{"compound": "magnesium carbodiimide(010)", "space_group": "#62", "system": "8.1 Å film", "method": "r2SCAN+rVV10", "calculated band gap [eV]": 4.0}
{"compound": "In₄Pd₃Pt", "space_group": "#229", "method": "HSE06", "calculated band gap [eV]": 0.0}
{"compound": "Mg₃Sr₄", "system": "(110)-cut slab, about 9 Å thick, with Ca for the outermost Mg", "method": "LDA", "calculated band gap [eV]": 0.0}
{"compound": "Au₃Sb₂", "system": "(0001)-cut slab, about 8 Å thick", "method": "v2-sregTM", "calculated band gap [eV]": 0.0}
{"compound": "CoIn₈(101̄0)", "space_group": "#189", "system": "13.5 Å film", "method": "HSE06", "calculated band gap [eV]": 0.0}
{"compound": "As₃Ga₃InP(010)", "space_group": "#1", "system": "6.0 Å film", "method": "PBEsol", "calculated band gap [eV]": 0.2}
{"compound": "IrRhGe4", "space_group": "I41/amd", "system": "(110) surface, 4.2 Å film", "method": "HSE06", "calculated band gap [eV]": 0.0}
{"compound": "AlB₃N₂P₂", "space_group": "#8", "system": "isolated sheet, 2 layers", "method": "HSE06+D3", "calculated band gap [eV]": 2.5}
{"compound": "CMo₅N₅Nb", "space_group": "#6", "method": "HSE06", "calculated band gap [eV]": 0.0}
{"compound": "YNi2Al2", "space_group": "I4/mmm", "method": "HSE12s+SOC", "calculated band gap [eV]": 0.0}
{"compound": "wurtzite aluminium arsenide", "method": "PBEsol", "calculated band gap [eV]": 1.6, "measured": "AlAs (F-43m): band gap 2.16 eV (approximate)"}
{"compound": "Au3In", "space_group": "Fmmm", "method": "r2SCAN", "calculated band gap [eV]": 0.0}
{"compound": "As₂Ga₃InN₂(010)", "space_group": "#8", "system": "9.0 Å film", "method": "r2SCAN+D3(BJ)", "calculated band gap [eV]": 0.2}
{"compound": "Cd₂Cl₆Mg", "space_group": "#12", "method": "HSE06+D3", "calculated band gap [eV]": 5.2}
{"compound": "OSiY(112̄0)", "space_group": "#166", "system": "7.5 Å film", "method": "HSE06", "calculated band gap [eV]": 0.3}
{"compound": "Al₈In(001)", "space_group": "#139", "system": "8.0 Å film", "method": "TASK", "calculated band gap [eV]": 0.0}